Simulation summary

PrVO3 (P2_1/c, #14)
functional: r2SCAN+U
calculated density: 6.62 g/cm3
lab value: PrVO3 (perovskite, Pnma): density = 6.759 g/cm³ (from unit-cell volume)

Ho5Tl4 (P6_3/mcm, #193)
functional: r²SCAN
calculated density: 11.16 g/cm3
formation energy ΔEcp relative to the most competing phases: 8 meV atom⁻¹
DOS at EF: 0.64 per eV per atom

Ba3Pt (Cmmm, #65)
functional: r2SCAN+rVV10
calculated density: 5.03 g/cm3
E_coh: 3.68 eV/atom

FeRh2Se4 (C2/m)
functional: r2SCAN+rVV10
calculated density: 7.31 g/cm3
formation energy ΔEcp relative to the most competing phases: 41 meV atom⁻¹
E_coh: 4.35 eV/atom
DOS at EF: 0.05 per eV per atom

La4Bi2O (I4/mmm, #139)
functional: r2SCAN+rVV10
calculated density: 7.90 g/cm3
formation energy ΔEcp relative to the most competing phases: 82 meV atom⁻¹
E_coh: 5.16 eV/atom
DOS at EF: 0.64 per eV per atom

FeCoB2 (Pmc2_1, #26)
functional: r²SCAN
calculated density: 7.27 g/cm3
formation energy ΔEcp relative to the most competing phases: 41 meV atom⁻¹
DOS at EF: 0.32 per eV per atom

FeVTe2 (P2_1/c, #14), spin-paired calculation
functional: r2SCAN+rVV10
calculated density: 7.17 g/cm3
E_coh: 3.82 eV/atom
DOS at EF: 1.438 per eV per atom

Zn8In7BiP8S8 (R3m)
functional: B3LYP
calculated density: 4.32 g/cm3
formation energy ΔEcp relative to the most competing phases: 93 meV atom⁻¹

CaGe(BO3)2 (R-3, #148)
functional: r²SCAN
calculated density: 3.82 g/cm3
formation energy ΔEcp relative to the most competing phases: -1 meV atom⁻¹
E_coh: 6.11 eV/atom

La2ZrO5 (Pnma, #62)
functional: r²SCAN
calculated density: 5.65 g/cm3
formation energy ΔEcp relative to the most competing phases: 23 meV atom⁻¹
E_coh: 7.21 eV/atom

Y4IrTe3 (Cmmm, #65)
functional: r2SCAN+rVV10
calculated density: 6.84 g/cm3
formation energy ΔEcp relative to the most competing phases: 56 meV atom⁻¹
E_coh: 5.46 eV/atom
DOS at EF: 0.65 per eV per atom

GeSe3 (P21/m)
functional: r2SCAN+rVV10
calculated density: 5.05 g/cm3
formation energy ΔEcp relative to the most competing phases: 196 meV atom⁻¹
E_coh: 3.07 eV/atom
lab value: Ge0.25Se0.75 (alloy, amorphous): density = 4.35 g/cm³

YAu3Ga2 (Imma)
functional: r²SCAN
calculated density: 11.79 g/cm3
formation energy ΔEcp relative to the most competing phases: 140 meV atom⁻¹
E_coh: 3.77 eV/atom
DOS at EF: 0.39 per eV per atom

ScGaO3 (Pnma)
functional: r²SCAN
calculated density: 5.40 g/cm3
formation energy ΔEcp relative to the most competing phases: 56 meV atom⁻¹
E_coh: 5.99 eV/atom

Ca2RuSi2 (Immm, #71)
functional: r²SCAN
calculated density: 3.93 g/cm3
formation energy ΔEcp relative to the most competing phases: 115 meV atom⁻¹
E_coh: 4.52 eV/atom
DOS at EF: 0.54 per eV per atom

Pd5Se (C2/m)
functional: r²SCAN
calculated density: 10.98 g/cm3
formation energy ΔEcp relative to the most competing phases: 48 meV atom⁻¹
E_coh: 3.93 eV/atom
DOS at EF: 0.81 per eV per atom

BeHgSi2P4 (I-4)
functional: r²SCAN
calculated density: 4.29 g/cm3
formation energy ΔEcp relative to the most competing phases: 36 meV atom⁻¹
E_coh: 3.64 eV/atom

14H-silicon carbide
functional: r²SCAN
calculated density: 3.22 g/cm3
formation energy ΔEcp relative to the most competing phases: -300 meV atom⁻¹
E_coh: 6.44 eV/atom
lab value: SiC (6H, P63mc): density = 3.21 g/cm³; SiC (phase not stated): cohesive energy = 283 kcal/mol (heat of vaporization)

cesium silver bismuth bromide double perovskite
functional: optB86b-vdW
calculated density: 4.93 g/cm3
formation energy ΔEcp relative to the most competing phases: -2 meV atom⁻¹

UZr2N3 (C2/m, #12)
functional: r²SCAN
calculated density: 9.90 g/cm3
formation energy ΔEcp relative to the most competing phases: 35 meV atom⁻¹
E_coh: 7.01 eV/atom
DOS at EF: 0.38 per eV per atom

YSb3Te6 (R3m, #160)
functional: r²SCAN
calculated density: 5.90 g/cm3
formation energy ΔEcp relative to the most competing phases: 15 meV atom⁻¹
E_coh: 3.04 eV/atom

AgCuZnSnTe4 (I-4)
functional: r2SCAN+rVV10
calculated density: 6.02 g/cm3
formation energy ΔEcp relative to the most competing phases: 20 meV atom⁻¹

Ge4Se3S (P-1, #2)
functional: r2SCAN+D4
calculated density: 4.98 g/cm3
formation energy ΔEcp relative to the most competing phases: 21 meV atom⁻¹

Ni2TiO4 (Fd-3m)
functional: r²SCAN
calculated density: 5.29 g/cm3
formation energy ΔEcp relative to the most competing phases: 0 meV atom⁻¹
E_coh: 5.72 eV/atom